Computed values

r2SCAN+rVV10 run on zinc blende AlN with Li on 2.08% of the cation sites and Hf on 4.17% of the cation sites, stress-free, one quasi-random Al45Hf2LiN48 cell finished: average Bader charge per Al atom = 2.49 e, average Bader charge per Li atom = 0.87 e, average Bader charge per Hf atom = 2.29 e, average Bader charge per N atom = -2.45 e
r2SCAN+rVV10 run on zinc blende AlN with Mg on 25% of the cation sites and V on 12.5% of the cation sites, stress-free, one quasi-random Al30Mg12V6N48 cell finished: average Bader charge per Al atom = 2.48 e, average Bader charge per V atom = 1.98 e, average Bader charge per Mg atom = 1.69 e, average Bader charge per N atom = -2.22 e
r2SCAN+rVV10 run on nonpolar orthorhombic Pbcn polymorph of HfO2 at cation fractions of 3.12% Al and 3.12% P, cell and ions relaxed to zero stress, single Hf30AlPO64 SQS cell finished: average Bader charge per Al atom = 2.61 e, average Bader charge per Hf atom = 2.74 e, average Bader charge per P atom = 3.69 e, average Bader charge per O atom = -1.38 e
r2SCAN+rVV10 run on zinc blende AlN co-doped with 16.7% Ga and 16.7% Y on the cation sites, cell and ions relaxed to zero stress, single Al32Ga8Y8N48 SQS cell finished: average Bader charge per Al atom = 2.48 e, average Bader charge per Y atom = 1.96 e, average Bader charge per Ga atom = 1.59 e, average Bader charge per N atom = -2.25 e
r2SCAN+rVV10 run on layered hexagonal Al0.75Sc0.25N, held flat, with Hf substituted on 6.25% of cation sites and 2.08% of cation sites left vacant for charge compensation, pinned to the wurtzite polymorph's (0001) surface mesh, biaxial in-plane strain of +2%, cation disorder from a single Al32Sc12Hf3N48 SQS finished: average Bader charge per Al atom = 2.52 e, average Bader charge per Sc atom = 1.87 e, average Bader charge per Hf atom = 2.34 e, average Bader charge per N atom = -2.29 e
r2SCAN+rVV10 run on layered hexagonal (held flat) Al0.75Sc0.25N with Si on 6.25% of the cation sites and compensating vacancies on 2.08% of the cation sites, clamped to the wurtzite phase's (0001) plane at 0% biaxial strain, one quasi-random Al32Sc12Si3N48 cell finished: average Bader charge per Al atom = 2.52 e, average Bader charge per Sc atom = 1.86 e, average Bader charge per Si atom = 3.15 e, average Bader charge per N atom = -2.34 e